[PBEsol] Co2NiPt (space group P4mm, tetragonal), same cell size and shape as PtNiSi2: density of states within about 0.2 eV of the Fermi energy = 1.429 states/eV per atom, mean carrier speed at the Fermi energy = 2.334 10⁵ m/s, spin polarization near the Fermi level = -74.07 %, highest spin moment of any atom = 1.844 μ_B, polarization-averaged intraband plasma energy = 5.700 eV, Drude ħω_p (ab-plane component) = 5.284 eV
[r2SCAN] CsLaS2 (space group R-3m), +4.5% shear strain between [0001] and [1-100]: computed direct gap E_g,dir = 2.980 eV
[PBE] ZrSi6C7 (space group R3m, rhombohedral): D_calc = 3.614 g/cm³, average nearest-neighbour interatomic distance = 1.919 angstrom, lattice parameter a = 3.150 angstrom, c = 55.16 angstrom, mean bond length between the Zr site and its 4 nearest neighbours = 2.132 angstrom
[PBE] delta1-MoN, biaxially strained by +1.5% in the (0001) plane: frequency of the lowest Γ-point optical mode (negative values denote imaginary frequencies) = 451.4 cm^-1
[LAK] CdHgPF (space group P-6m2): density of states within about 0.2 eV of the Fermi energy = 0.120 states/eV per atom
[HSEsol] ZnNi2O4 (space group I41/a, tetragonal), same cell size and shape as Cu2ZnO4: magnetic moment per atom = 0.3 Bohr magnetons per atom
[PET-OMAD-S (machine-learned potential)] ZnMgO2 (space group Pmmn, orthorhombic), [001] axis strained uniaxially by +2.4%: strain energy = 4.112 meV per atom, axial stress under uniaxial loading (tensile positive) = 5.591 GPa
[PBE+D3(BJ)] β-PbO, shear strain of +4.5% between the [001] and [100] directions: strain energy = 0.957 meV per atom, shear stress = 0.354 GPa